compound & system & method & remark & result \\
\hline
initially bare NiSi(010), in the setting Pnma, whose b is the shortest axis, after adsorbing 10.6 S per nm² & 1.13 nm² cell & r²SCAN+rVV10 & a rebuilt layer, which a real surface needn't reach; the starting surface has a lower form & mean Bader charge before modification of surface Ni bonded to 2 S of the added atoms -0.50 e; mean Bader charge of surface Ni bonded to 2 added S, after modification -0.07 e; average backbond length to Si before the modification for surface Ni bound to 2 of the added S (intact backbonds only) 2.259 Å; dbb(Ni–Si), mean over intact back bonds, after modification, surface Ni bonded to 2 added S 2.314 Å \\
TiN (100) surface, bare before adsorption, with 1.4 × 10¹⁴ S atoms/cm² adsorbed & cell area 0.71 nm² & r²SCAN+rVV10 & a rebuilt layer, which a real surface needn't reach & mean Bader charge before modification of surface Ti bonded to 1 S of the added atoms 1.84 e; mean Bader charge of surface Ti bonded to 1 added S, after modification 1.88 e; average backbond length to N before the modification for surface Ti bound to 1 of the added S (intact backbonds only) 2.119 Å; dbb(Ti–N), mean over intact back bonds, after modification, surface Ti bonded to 1 added S 2.174 Å \\
initially bare MgO(100), after replacing 5.7 O per nm² by S & 1.41 nm² cell & r²SCAN+rVV10 & a rebuilt layer, which a real surface needn't reach & initial mean Bader charge on lifted surface Mg with 4 bonds to added S 1.74 e; average Bader atomic charge after the modification, for lifted surface Mg bonded to 4 of the added S 1.69 e \\
I-adsorbed Nb(110) (θ = 1.1 I/nm², initially adsorbate-free surface) & cell area 0.92 nm² & r²SCAN+rVV10 & - & mean Bader charge before modification of surface Nb bonded to 1 I of the added atoms -0.10 e; mean Bader charge of surface Nb bonded to 1 added I, after modification 0.07 e; avg. Nb-Nb back bond length, surface before modification, intact bonds, surface Nb with 1 added I 2.827 Å; mean Nb–Nb back-bond length after modification, intact back bonds of surface Nb bonded to 1 added I 2.856 Å \\
rearranged form of fluorinated α-Al2O3(1-102), with terminal F and bridging F, after adsorbing 6.6 HF per nm² & cell area 1.22 nm² & r²SCAN+rVV10 & a rebuilt layer, which a real surface needn't reach & mean Bader charge before modification of surface Al bonded to 1 F of the added atoms 2.60 e; mean Bader charge of surface Al bonded to 1 added F, after modification 2.62 e; pre-modification mean length of intact back-bonds to F and O at surface Al sites that receive 1 added F 1.798 Å; bond distance averaged over the intact back bonds from surface Al carrying 1 added F to its F and O neighbors, after modification 1.871 Å \\
N-adsorbed Ag(111) (θ = 13.9 N/nm², initially adsorbate-free surface) & cell area 0.86 nm² & r²SCAN+rVV10 & a rebuilt layer, which a real surface needn't reach; the slab may be too thin & mean Bader charge before modification of surface Ag bonded to 2 N of the added atoms 0.00 e; mean Bader charge of surface Ag bonded to 2 added N, after modification 0.36 e; avg. Ag-Ag back bond length, surface before modification, intact bonds, surface Ag with 2 added N 2.880 Å; mean Ag–Ag back-bond length after modification, intact back bonds of surface Ag bonded to 2 added N 3.003 Å \\
initially bare 4H-SiC(11-20), after adsorbing 18.6 Cl per nm² & 1.07 nm² cell & r²SCAN+rVV10 & a rebuilt layer, which a real surface needn't reach & initial mean Bader charge on lifted surface C with 1 bonds to added Cl -2.78 e; average Bader atomic charge after the modification, for lifted surface C bonded to 1 of the added Cl -0.55 e; mean d(C–Si) of intact back bonds before modification (lifted surface C bearing 1 added Cl) 1.764 Å; C–Si bond length following modification, averaged over the intact back bonds of raised surface C bonded to 1 added Cl 1.879 Å \\
reconstructed (101) surface of α-cristobalite SiO2 with NH2, in which 0.6 NH2 per nm² have been replaced by F & cell area 1.63 nm² & r²SCAN+rVV10 & the surface is metastable, as it has a lower form & mean Bader charge before modification of surface Si bonded to 1 F of the added atoms 3.33 e; mean Bader charge of surface Si bonded to 1 added F, after modification 3.37 e; average backbond length to O before the modification for surface Si bound to 1 of the added F (intact backbonds only) 1.623 Å; dbb(Si–O), mean over intact back bonds, after modification, surface Si bonded to 1 added F 1.607 Å \\